Relaxed structures from a DFT study of the aqueous equilibrium [Rh(H2O)6]³⁺ + CH2N5⁻ ⇌ [Rh(CH3N5)(OH)(H2O)4]²⁺ + H2O; ligand, in any protonation state: 5-aminotetrazolate

They can include metastable forms and fragments. Learned potentials proposed many of the starting structures.

A dissolved species (1 C, 12 H, 5 N, 5 O and 1 Rh atoms, charge +2, singlet), relaxed in B3LYP-D4 in a continuum of water:
24
pbc="F F F"
Rh -0.072 -0.467 0.737
N -0.751 2.182 -1.413
C 0.134 1.267 -1.775
N 0.489 0.171 -1.075
N 1.431 -0.493 -1.78
N 1.675 0.116 -2.869
N 0.884 1.212 -2.897
H -0.981 2.956 -2.027
H -1.254 1.992 -0.53
O 1.208 0.902 1.575
O -1.322 -1.832 -0.147
O -1.494 0.902 0.896
O 1.525 -1.862 0.679
O -0.663 -1.196 2.602
H 1.246 -2.774 0.874
H 1.768 0.522 2.276
H -1.961 -1.425 -0.761
H -2.351 0.459 0.778
H 1.899 -1.881 -0.225
H 0.077 -1.361 3.214
H 0.904 1.86 -3.687
H 0.712 1.631 1.993
H -1.857 -2.321 0.505
H -1.246 -0.559 3.055

A dissolved species (1 C, 12 H, 5 N, 5 O and 1 Rh atoms, charge +2, singlet), relaxed in B3LYP-D4 in a continuum of water:
24
pbc="F F F"
Rh -0.8 -0.577 0.539
N 3.149 2.183 -1.575
C 2.055 1.374 -1.472
N 1.433 1.073 -0.321
N 0.489 0.218 -0.718
N 0.508 -0.003 -1.998
N 1.496 0.716 -2.516
H 3.332 2.559 -2.501
H 3.285 2.85 -0.819
O 0.041 0.581 1.998
O -2.193 -1.442 1.852
O -1.58 -1.701 -0.986
O -2.151 0.915 0.19
O 0.474 -2.111 0.991
H 0.818 1.026 1.577
H 0.384 0.068 2.753
H -1.782 -1.95 2.573
H -2.775 -0.791 2.285
H -2.548 -1.627 -1.076
H -1.194 -1.404 -1.838
H -1.831 1.793 0.472
H -2.389 1.007 -0.752
H 0.358 -2.881 0.403
H 1.42 -1.876 0.94

A dissolved species (1 C, 12 H, 5 N, 5 O and 1 Rh atoms, charge +2, singlet), relaxed in B3LYP-D4 in a continuum of water:
24
pbc="F F F"
Rh -0.443 0.603 0.45
N 2.401 -1.115 -0.58
C 1.231 -1.432 -1.109
N 0.037 -0.884 -0.803
N -0.906 -1.474 -1.569
N -0.375 -2.351 -2.322
N 0.951 -2.35 -2.059
H 2.377 -0.4 0.168
H 3.249 -1.597 -0.862
O 0.107 1.95 -0.999
O -1.002 2.11 1.78
O -1.002 -0.781 1.858
O 1.4 0.745 1.159
O -2.401 0.585 -0.366
H -0.305 -1.434 2.058
H -3.093 0.497 0.313
H 1.388 0.434 2.079
H 0.876 2.481 -0.721
H -0.22 2.554 2.156
H 1.589 -2.979 -2.549
H -2.496 -0.195 -0.95
H -1.537 2.815 1.372
H -1.229 -0.369 2.711
H -0.597 2.587 -1.217

A dissolved species (1 C, 12 H, 5 N, 5 O and 1 Rh atoms, charge +2, singlet), relaxed in B3LYP-D4 in a continuum of water:
24
pbc="F F F"
Rh 0.124 0.391 0.642
N -1.255 -0.363 -2.439
C -0.35 -1.284 -1.878
N 0.063 -2.445 -2.374
N 0.914 -2.95 -1.469
N 1.025 -2.14 -0.457
N 0.246 -1.083 -0.691
H -0.985 -0.121 -3.397
H -2.2 -0.758 -2.481
O 1.792 1.26 -0.161
O 0.067 1.935 2.05
O -1.057 1.506 -0.589
O -1.575 -0.477 1.382
O 1.234 -0.784 1.913
H 2.21 1.89 0.456
H 2.49 0.624 -0.406
H 0.046 1.618 2.971
H -0.712 2.512 1.952
H -0.597 2.306 -0.902
H -1.232 0.92 -1.42
H -2.343 0.124 1.366
H -1.477 -0.767 2.308
H 2.044 -0.345 2.233
H 1.528 -1.567 1.39

A dissolved species (1 C, 12 H, 5 N, 5 O and 1 Rh atoms, charge +2, singlet), relaxed in B3LYP-D4 in a continuum of water:
24
pbc="F F F"
Rh -0.452 0.609 0.444
N 2.39 -1.13 -0.573
C 1.22 -1.435 -1.109
N 0.029 -0.875 -0.812
N -0.914 -1.456 -1.584
N -0.386 -2.339 -2.333
N 0.938 -2.351 -2.061
H 2.37 -0.41 0.169
H 3.235 -1.619 -0.851
O 0.084 1.962 -1.004
O -1.014 2.112 1.778
O -1.006 -0.78 1.85
O 1.393 0.75 1.148
O -2.413 0.588 -0.367
H -0.303 -1.423 2.056
H -3.101 0.479 0.313
H 1.384 0.441 2.069
H 0.986 2.299 -0.846
H -0.235 2.547 2.168
H 1.573 -2.987 -2.546
H -2.5 -0.183 -0.963
H -1.541 2.824 1.372
H -1.243 -0.368 2.702
H -0.493 2.746 -1.017

A dissolved species with 12 outer waters (1 C, 36 H, 5 N, 17 O and 1 Rh atoms, charge +2, singlet), relaxed in B3LYP-D4 in a continuum of water:
60
pbc="F F F"
Rh -0.239 -0.18 0.068
N 2.632 -1.531 -1.274
C 1.463 -2.079 -1.592
N 0.245 -1.7 -1.153
N -0.667 -2.518 -1.721
N -0.087 -3.361 -2.484
N 1.235 -3.112 -2.429
H 2.608 -0.931 -0.439
H 3.501 -1.983 -1.576
O 0.654 1.104 -1.251
O -0.788 1.36 1.382
O -1.109 -1.568 1.315
O 1.54 -0.299 0.994
O -2.046 0.127 -0.955
H -0.392 -2.071 1.8
H -2.452 0.989 -0.689
H 1.527 -1.057 1.607
H 0.993 1.948 -0.845
H 0.01 1.841 1.722
H 1.943 -3.684 -2.966
H -2.709 -0.606 -0.854
H -1.416 1.999 0.928
H -1.624 -1.121 2.036
H 0.048 1.398 -1.994
O 1.685 2.064 2.085
H 1.784 1.109 1.774
H 2.007 2.117 2.996
O -2.55 2.629 -0.059
H -2.079 3.33 -0.568
H -3.354 3.036 0.345
O 1.497 3.437 -0.221
H 1.678 3.124 0.699
H 2.345 3.747 -0.573
O 5.045 -2.905 -2.294
H 5.656 -2.358 -2.813
H 5.609 -3.373 -1.658
O 0.898 -2.539 2.731
H 0.607 -2.174 3.607
H 1.069 -3.483 2.865
O -0.154 -1.319 4.913
H -0.855 -0.807 4.447
H 0.413 -0.652 5.328
O -4.796 3.736 1.049
H -4.711 3.905 2.001
H -5.573 3.159 0.973
O -3.417 -2.157 -0.996
H -2.53 -2.498 -1.25
H -3.604 -2.557 -0.133
O -0.826 2.156 -3.181
H -1.712 1.763 -3.205
H -0.936 3.006 -2.695
O -2.081 -0.082 3.329
H -1.734 0.669 2.797
H -2.998 0.135 3.553
O -0.853 4.279 -1.426
H -0.922 5.235 -1.572
H -0.003 4.129 -0.951
O 3.233 -4.488 -3.653
H 3.978 -3.973 -3.262
H 3.307 -4.361 -4.612
